First-principles data

Ta2N (space group P-3m1), freestanding [0001]-oriented nanowire, 0.46 nm in diameter,, Ta4N2 per period, 6 atoms in total
functional: DFT-r2SCAN
broken-bond fraction of the ideal bulk-truncated structure (bulk bonds ≤ 2.61 Å): 50 %
fraction of atoms with CN < CN_bulk in the ideal bulk-truncated structure: 100 %

a-SiO2 terminated by OH at an areal density of 4.1 nm⁻², band of the antisymmetric Si-O stretch of O bonded to two Si (one mode per cell) at the reacting site after the step O-H* + SiH3(NiPr2) → O-SiH3* + HNiPr2, supercell cross-section 1.5 nm²
functional: DFT-PBEsol
remark: not checked against measurements; one small patch, and a learned potential made the glass; the product may have lower forms
surface-normal component of the infrared intensity per cell: 140 km/mol

a-InGaZnO (In:Ga:Zn = 1:1:4), In atom (bonded to 5 O at 2.06 to 2.31 Å), defect-free quenched configuration #5
functional: HSE06 on r2SCAN geometries
remark: such values missed their lab check, which had only other elements; a learned potential made the glass
¹¹⁵In quadrupole coupling C_Q (eQV_zz/h): -297 MHz

reaction Ir(cod)(Cp)* → Ir(cyclo[CCH2CH2CHCHCH2CH2CH])(Cp)* + H* on Ir(211) precovered with 7.7 O per nm², 1.82 nm² cell, cod: 1,5-cyclooctadiene
functional: rev-vdW-DF2
remark: the barrier may be too high, as the path starts above the reactants' lowest state; the barrier may be too low, as DFT didn't follow the whole path; DFT didn't follow the whole path
C-H bond length in the transition state (breaking bond): 1.51 Å
magnitude of the TS imaginary frequency with the slab atoms held fixed: 492 cm⁻¹
total net Bader charge of the adsorbed species in the TS geometry: 0.68 e
ΔZPE‡ (forward): -0.10 eV

perovskite SrZrO3 with 1 Zr replaced by Ge in a supercell of 8 formula units, P-1, fully optimized at zero pressure, pseudocubic axes ordered a ≤ b ≤ c, single-domain fixed-cell response at 0 K
functional: DFT-PBEsol
remark: the same calculation in r2SCAN+rVV10 missed its lab check
static relative permittivity ε_r (lowest principal value): 34.2
median eigenvalue of the static permittivity tensor ε_s: 35.1
highest principal value of the static permittivity tensor: 53.5

amorphous InGaZnO4 (cooled at 3 K/ps), O atom (neighbours Ga at 1.81 Å (which has 4 O), In at 2.15 Å (5 O), In at 2.17 Å (7 O)), defect-free, quenched sample 6, 1 eV broadening, energy scale calibrated to ZnO's measured peak
functional: r2SCAN with half a core hole
remark: not checked against measurements; a learned potential made the glass
O K-edge absorption cross section at the 1st of 3 peaks: 1.02 Mb
maximum cross-section σ_max of O K-edge absorption peak 2 of 3: 0.77 Mb
O K-edge absorption cross section at the 3rd of 3 peaks: 0.44 Mb

amorphous phase of CaMgSi2O6, one H2O molecule, at one cell's bottleneck, in a ring of 3 Ca, 1 Mg, 2 Si and 6 O atoms, centred 1.14 Å from the nearest atom of the undisturbed glass, closest contact H to O 1.37 Å
functional: PBE0-D3(BJ) on r2SCAN+rVV10 geometries
remark: not checked against measurements; a learned potential made the glass; bonds of the glass change; for the intact gas, which may also react with the glass; a lower path may be missing
activation energy of permeability (peak of the lowest-barrier path across the glass, gas-phase reference): 1.41 eV
activation energy for diffusion, from the most stable site to the top of the easiest path through the glass: 2.35 eV

alpha-Al2O3 (space group R-3c), N on O's site next to Zn on Al's site, charge +1, spin 1/2, about C1 symmetry, nucleus: O with 4 Al at 1.85 to 2.01 Å, 2.59 Å from the atom with the most spin
functional: r2SCAN on HSE06 geometries
remark: this charge is never the stable one
¹⁷O C_Q: 1.98 MHz
integrated spin magnetization in the atom's Voronoi volume: 0.050 electrons

crystalline CuCl (space group F-43m), etch reaction CuCl(s) + PMe3(g) → CuCl(PMe3)(g)
functional: HSE06-D3(BJ)//r2SCAN+rVV10
remark: only r2SCAN+rVV10 has a lab check's verdict
ΔE_rxn per atom removed (overall reaction): 0.22 eV

CH3CH2I* → CH2CH2I* + H* on Ru(0001) precovered with 2.0 CH2CHCHCH2/nm², cell cross-section 1.02 nm^2
functional: harmonic transition-state theory on RPBE//rev-vdW-DF2
remark: any barrier to entering the layer is left out; the saddle is mainly another motion than the bond's breaking; further bonds break past the saddle
log₁₀ of the reaction probability per gas-surface collision at 300 °C, without blocking by the layer: -6.1

near-interface V_O–S defect in the Al2O3/GaN(0001) stack, amorphous Al2O3 on GaN(0001) (Ga face), interface no. 1, 0.8 Å from the interface into the Al2O3
functional: TASK
remark: one site in one model; shallow levels aren't counted
stable charge from the valence band maximum to the conduction band minimum of GaN: 0.00 e

substitutional C at a Si site of the coincidence interface joining Si-terminated CoSi2(111) to body-centred cubic Ta(110), interfacial solute density of one atom per 1.22 nm², 5:8 surface cells in coincidence at 24.7°, tantalum layer strained by 0.5% and -1.5%
functional: DFT-r2SCAN
remark: not checked against measurements; an idealized interface, with no sites tried inside the Ta
solute segregation energy to the energetically preferred site from a substitutional site in bulk CoSi2 (negative if bound): -2.09 eV

gaseous Mo(SiF2I)I3
functional: ωB97M-V//ωB97X-D3(BJ)
ground-state spin multiplicity (2S+1): 3

elementary step Al(CH3)3F* → Al(CH3)2F* + CH3* on RuAl(110) with mixed Al/Ru termination
functional: harmonic transition-state theory on optB88-vdW//rev-vdW-DF2
remark: the same calculation in rev-vdW-DF2 missed its lab check on barriers
log10(k_rev/s⁻¹) at 300 °C, per site at unit coverages: 4.3

bare W(110) slab, C atom (in C10H10Hf; bonded to H, 2 C and Hf, and to W of the surface) of reacted HfCp2Me2 (split into C10H10Hf (on W) and 2 × CH3 (on W)), coverage = 0.88/nm2
functional: RPBE ΔSCF on r2SCAN+rVV10 geometries
remark: not checked against measurements; other products may be lower
core-level C 1s binding-energy shift (relative to C bonded to H, 2 C and Hf in gaseous HfCp2Me2, after adding the adsorbate-free surface's work function): -0.74 eV

amorphous In-Ga-Zn oxide (In:Ga:Zn = 2:1:1), Ga atom (bonded to 4 O; 3.85 Å from the defect) at an O vacancy with one H 3.7 Å away (charge -1; as H on metal; the missing O was bonded to 1 In, 1 Ga and 1 Zn; the metals nearest to the vacant site are In at 2.2 Å, In at 2.6 Å, Ga at 3.3 Å, Zn at 3.6 Å and Ga at 3.8 Å)
functional: HSE06 on r2SCAN geometries
remark: such values missed their lab check; a learned potential made the glass; it may ionize in a larger cell; metals trap two of the electrons, and in HSE06 such forms are almost never as stable as charge +1; includes a lasting rearrangement of the glass
⁷¹Ga quadrupole coupling constant (C_Q): 10.5 MHz

non-polar orthorhombic (Pbcn) HfO2 with S on 3.12% of the anion sites, stress-free, Hf32O62S2 cell
functional: r2SCAN+rVV10
ECN of Hf: 5.7
average bond distance of Hf to its bonded neighbors: 2.086 Å
ECN of O: 2.9
average bond distance of O to its bonded neighbors: 2.084 Å
ECN of S: 3.7
average bond distance of S to its bonded neighbors: 2.514 Å

beta-Si3N4 (space group P63/m), vacancy of Si next to interstitial H, net spin 1 μB at charge 0 and 0 μB at charge -1
functional: DD-r2SCAN
remark: such values missed their lab check
vertical transition energy for radiative electron capture, initial charge state 0: 4.27 eV
vertical photoionisation energy for electron release from charge state -1: 6.13 eV
classical (Franck-Condon) emission energy for radiative hole capture at charge -1: 0.82 eV
E_abs for hole photoemission to the valence band from q = 0 (vertical): 2.68 eV

monoclinic HfO2, Ni_i defect, net magnetization 1 μB (q = +3), 0 μB (q = +2)
functional: DD-r2SCAN
remark: the host also self-traps holes; such barriers missed their lab check, and real ones can be far lower
classical barrier for hole capture at charge state +2 (configuration-coordinate diagram): 0.02 eV
hole capture barrier from Marcus theory (initial charge state +2): 0.01 eV

one Se atom on free-standing monolayer h-BN with a Stone–Wales defect, the relaxed defect's faces differ, one named the top side
functional: rev-vdW-DF2 on r2SCAN+rVV10 geometries
remark: r2SCAN+rVV10 missed the one such barrier measured; bonds of the sheet break open; new bonds form within the sheet; a lower site may be missing; the atom heals the defect; the atom probably desorbs more easily than it passes; partly strain, at r2SCAN+rVV10's lattice constant
barrier for passage through the layer for an atom arriving from above, measured from where it lands: 3.61 eV
translocation barrier from the lower-side landing site: 3.61 eV

gaseous Ta(NH2)3, name: triamidotantalum
functional: G0W0@ωB97X-D3(BJ)//ωB97X-D3(BJ)
remark: not checked against measurements
binding energy of occupied level 1, counted from the highest, with levels of like energy grouped: 5.5 eV
binding energy of occupied level 2, counted from the highest, with levels of like energy grouped: 10.0 eV
binding energy of occupied level 3, counted from the highest, with levels of like energy grouped: 10.2 eV
binding energy of occupied level 4, counted from the highest, with levels of like energy grouped: 13.2 eV
binding energy of occupied level 5, counted from the highest, with levels of like energy grouped: 14.3 eV
binding energy of occupied level 6, counted from the highest, with levels of like energy grouped: 16.5 eV

Hf on Si's site near the interface of Hf0.5Zr0.5O2/SiO2 on Si(001), 2.5 Å into the amorphous SiO2 from interface 2, the first interface of SiO2 with Hf0.5Zr0.5O2, at a site bonded to 4 O
functional: TASK
remark: one site in one model; shallow levels aren't counted
stable charge state throughout the Si band gap: 0.00 e

surface-bound SiBrN(CH3)2 on silicon-terminated Mo5Si3(110)
functional: r2SCAN+rVV10//rev-vdW-DF2
remark: the same calculation in rev-vdW-DF2 missed its lab check
formation energy against CH4(g), NH3(g), SiH4(g), HBr(g) and H2(g): -0.41 eV

A-La2O3, (N_O + Zr_La) complex, charge +3, spin 1/2, on the O site with 4 La at a mean 2.39 Å, about C1 symmetry, nucleus: Zr with 5 O at 2.08 to 2.17 Å and 1 N at 2.25 Å, part of the defect, 2.25 Å from the atom with the most spin
functional: r2SCAN on HSE06 geometries
remark: the isotropic part is numerically unsure by about 3 MHz; the isotropic part lacks core polarization; in a test radical the isotropic part was over 25% off the all-electron value
⁹¹Zr Fermi contact term A_iso: 3.98 MHz

elementary step SiClOCH(CH3)2* → CH3CH(CH3)O* + SiCl* on Ti5Si3(0001) with mixed Si/Ti termination
functional: RPBE//rev-vdW-DF2
remark: not checked against measurements; the program warned about an electronic state
reaction energy at infinite separation of the adsorbed species: -0.32 eV

H-passivated Si(100)-(2×1), each dimer atom bonded to one H, reaction Si-H* + V(NMe2)4 → Si-V(NMe2)3* + HNMe2 (ligand exchange on a hydrogen-ended surface), periodic surface cell, 1.18 nm²
functional: transition-state theory on HSE06-D3(BJ)//r2SCAN+rVV10
remark: not checked against measurements; a lower path may exist
log k (base 10, s⁻¹) referenced to the adsorbed state, T = 100 °C: 2.2
log k (base 10, s⁻¹) referenced to the adsorbed state, T = 200 °C: 4.4
log k (base 10, s⁻¹) referenced to the adsorbed state, T = 300 °C: 5.8
log k (base 10, s⁻¹) referenced to the adsorbed state, T = 400 °C: 6.8

4H-SiC(0001) surface with each topmost Si atom terminated by one OH group, band of the O-H stretch of hydrogen-bonded OH bonded to Hf and Si (one mode per cell) at the reacting site after the step O-H* + HfCl4 → O-HfCl3* + HCl, supercell cross-section 1.0 nm²
functional: DFT-PBEsol
remark: an idealized termination; the product may have lower forms
harmonic vibrational frequency: 3275 cm⁻¹

amorphous gallium zinc oxide with an atomic Ga:Zn ratio of 1:1, O atom (bonded to 1 Ga and 2 Zn; 3.23 Å from the defect) at interstitial H (charge -1; as H on metal; nearest metals Zn at 1.7 Å, Ga at 1.8 Å, Zn at 3.1 Å, Zn at 3.2 Å and Ga at 3.2 Å)
functional: DFT-r2SCAN
remark: not checked against measurements; a learned potential made the glass; usually not the lowest form at this charge; without the cell's charged background, about 0.2 eV higher per unit of positive charge; with the core hole its sign may differ
O 1s XPS binding energy shift (initial-state approximation) referenced to the mean of all O sites in the defect-free film: -0.79 eV
initial-state oxygen 1s core-electron binding energy minus that of the same atom without the defect: -0.31 eV

diamond (C), O_C defect, charge -2, Cs but nearly C2v symmetry, atom: the defect's O, with 2 C as neighbours
functional: HSE06 at r2SCAN's lattice
Einstein frequency along the stiffest axis (all other atoms fixed): 1012 cm⁻¹

cuprite Cu2O, (Va_O + H_i) complex, charge -1, C2v symmetry, local vibrational mode: the highest of 2
functional: HSE06 at r2SCAN's lattice
ω_harm (72-site cell, 1 k-point): 1336 cm⁻¹

(CH3)2NNH2 on Rh(111) with 6.0 preadsorbed Cl atoms per nm², cell cross-section 1.01 nm^2
functional: rev-vdW-DF2
remark: this method missed its lab check on clean surfaces
adsorption energy E_ads (negative = bound): -1.52 eV
E_ads − E_ads(clean surface), positive if weaker: 0.18 eV

hydroxylated β-Ga2O3(010) at a terminal OH coverage of 5.8 nm⁻² and a bridging OH coverage of 5.8 nm⁻², C atom (in C4H10Ga; bonded to 3 H and C; C-C 1.54 Å) of the adsorbed product of the step O-H* + GaEt3 → O-GaEt2* + C2H6, coverage = 0.73/nm2
functional: r2SCAN on r2SCAN+rVV10 geometries
remark: the product may have lower forms
C Bader charge (ground state): 0.02 e
C Bader charge (core-hole state, incl. hole charge): -1.07 e
Bader electron gain ΔN of the adsorbate in response to core ionization (overestimates the transferred charge): 0.12